Simulation summary

ZnGeS3 [R-3, no. 148] / DFT (LDA) (remark: doubtful: it relaxed to a cell whose proportions differ from the given one's by over 8%) / heat of formation -0.50 eV per atom
Nb5TaHf2S12 [P1, no. 1] / DFT-r2SCAN / heat of formation -1.33 eV per atom
Mg4P6Sb12S [I-43m] / MS1 / heat of formation 0.20 eV per atom
AlInSbBi [Pmm2, no. 25] / r2SCAN+SOC / heat of formation -0.12 eV per atom
CdAg2SiTe4 [I-42m, no. 121] / r2SCAN+SOC (remark: doubtful: it includes the strain energy of another functional's geometry) / heat of formation -0.21 eV per atom
IrAgCu2 [P4/mmm] / r2SCAN+SOC / heat of formation 0.16 eV per atom
Rh4As4SO3 [Cm, no. 8] / vdW-DF-cx (remark: doubtful: it includes the strain energy of another functional's geometry) / heat of formation -0.73 eV per atom
AgNaF2 [R-3m, no. 166] / RPA@r2SCAN / heat of formation -1.96 eV per atom
MoW2TaSi8 [Cmmm, no. 65] / DFT-r2SCAN / heat of formation -0.36 eV per atom
BaLi2Te2 [I4/mmm] / DFT (LDA) / heat of formation -1.33 eV per atom
AuIr2La2 [Immm, no. 71] / SCAN (remark: doubtful: it includes the strain energy of another functional's geometry) / heat of formation -0.81 eV per atom
K3BAs2 [C2/c] / DFT-PBEsol / heat of formation -0.31 eV per atom
AgSr2LiO4 [P4/mmm, no. 123] / DFT-PBEsol / heat of formation -1.89 eV per atom
MoSi2-type AlCr2 / mBEEF / heat of formation 0.01 eV per atom; vs measured: formation enthalpy = -32.7 kJ/mol (C11)
InAlBaO4 [P6_3, no. 173] / DFT-PBEsol / heat of formation -2.42 eV per atom
Lu2MgO4 [Cmce, no. 64] / DFT-PBEsol / heat of formation -3.18 eV per atom
BAl2PAs2 [Immm, no. 71] / DFT-r2SCAN / heat of formation 0.24 eV per atom
Al3NiTa2 [R-3m, no. 166] / RPA@r2SCAN / heat of formation -0.46 eV per atom
AlNaSe2 [R-3m, no. 166] / PET-OMat-S (machine-learned potential) / heat of formation -0.99 eV per atom
Y2AsTe [R3m] / DFT-HSE06 (remark: doubtful: it includes the strain energy of another functional's geometry) / heat of formation -1.72 eV per atom
Zn3Hg3SeTe5 [P3m1, no. 156] / PET-MAD-S 1.6 (machine-learned potential) / heat of formation -0.39 eV per atom
Cu3Ag2Ni [P2/m, no. 10] / r2SCAN+rVV10 / heat of formation 0.15 eV per atom
Al3NiIrRu [P3m1, no. 156] / SCAN / heat of formation -0.99 eV per atom
InPt2Ti [Fm-3m, no. 225] / DFT (LDA) / heat of formation -0.68 eV per atom